We ran ωB97X-D3(BJ) on gaseous GeH2(OH)2⁻ (doublet, anion of: dihydroxygermane) (remark: the ion is at best metastable) and found that its max Hirshfeld ρ_spin (one lone H on the central Ge) is 0.05 and its Hirshfeld spin population on each OH ligand is 0.19.
When gaseous GeH3(SMe)⁻ (doublet, anion of: (methanethiolato)germane) is calculated with ωB97X-D3(BJ) (remark: the ion is at best metastable), the max Hirshfeld ρ_spin (one lone H on the central Ge) is 0.14 and the Hirshfeld spin population on the methanethiolato ligand is 0.34.